Calculated properties

[r2SCAN] IrCuAl2 (space group Cmme): V/N = 13.3 Å³/atom
[PBEsol] tetragonal Bi2 Mo1 Ni9 (space group P4/mmm, no. 123): V/N = 12.8 Å³/atom
[rSCAN] CuBC4N4 (space group P-43m), -1% biaxial strain in the (110) plane: calculated band-gap energy = 3.38 eV
[SevenNet-0 (machine-learned potential)] tetragonal O1 Se3 Sr4 (space group P4/mmm, no. 123): V/N = 28.3 Å³/atom
[GFN1-xTB (tight binding)] monoclinic Ag1 Cu1 I4 Mg1 (space group C2, no. 5): V/N = 34.8 Å³/atom
[BEEF-vdW] Sc3TaCo4 (space group P4/mmm): mean density of states in a window of roughly ±0.2 eV centred on EF = 0.895 states/eV per atom
[r2SCAN] tetragonal Cr1 N1 Ru2 Zn1 (space group P4/mmm, no. 123): K0 = 223 GPa
[vdW-DF-cx] cubic Br6 Ca1 Cs2 Pb1 (space group Fm-3m, no. 225): calculated Eg^dir = 3.721 eV
[PBEsol] tetragonal Fe2 Ru1 V1 (space group P4/mmm, no. 123): lattice parameter a = 3.575 Å, lattice constant c = 3.654 Å, mass density = 9.377 g/cm³, average nearest-neighbor distance ⟨dNN⟩ = 2.528 Å
[PBE0@PBE] monoclinic Pt1 S4 Zr1 (space group P2/m, no. 10), +2% biaxial strain in the (100) plane: calculated band-gap energy = 1.91 eV
[PBEsol] monoclinic As3 La4 P1 Pd2 Pt2 (space group C2, no. 5), +1% biaxial strain in the (001) plane: V/N = 21.7 Å³/atom
[HSE06+D3] monoclinic Hg1 N3 (space group P2₁/c, no. 14): calculated band-gap energy = 3.45 eV
[SCAN+rVV10] tetragonal Bi1 In2 P1 (space group P-4m2, no. 115): V/N = 30.8 Å³/atom
[PBEsol] tetragonal Co8 Pt1 (space group I4/mmm, no. 139): V/N = 11.0 Å³/atom
[PBE+U] rhombohedral Cr11 Li1 O17 (space group R3m, no. 160): V/N = 12.9 Å³/atom
[LDA] Ti3TaRu3Co (space group P4mm) (remark: doubtful): V/N = 13.7 Å³/atom
[PBEsol+D3] cubic As1 S1 (space group Fm-3m, no. 225): mean density of states in a window of roughly ±0.2 eV centred on EF = 0.628 states/eV per atom, average electron speed at the Fermi level = 11.70 10⁵ m/s
[LDA+SOC] hexagonal Mo3 Se8 Ta1 (space group P-6m2, no. 187), +0.8% biaxial strain in the (0001) plane: mean density of states in a window of roughly ±0.4 eV centred on EF = 0.202 states/eV per atom
[PBEsol+SOC] Zr2FeIr2CoGa2 (space group P-4m2): net spin moment = 0.09 μ_B/atom
[PBEsol] tetragonal Ag1 Al1 Se2 (space group P4₂/m, no. 84): K0 = 11 GPa
[r2SCAN] CsRb2CdF5 (space group Immm), -1.5% biaxial strain in the (100) plane: strain energy per atom = 2.934 meV per atom, mean in-plane normal stress in the tension-positive convention = -1.274 GPa
[r2SCAN] orthorhombic Sb4 Ti1 (space group Ibam, no. 72), on the lattice of TiBi4: calculated band-gap energy = 0.00 eV
[PBEsol+D3(BJ)] CdAg3 (space group Cmcm) (remark: doubtful: it includes the strain energy of another functional's geometry): formation energy from the elements = -0.01 eV per atom
[HSE06+BSE] cubic Ba1 Na1 P1 (space group F-43m, no. 216): optical transition energy (median) = 3.623 eV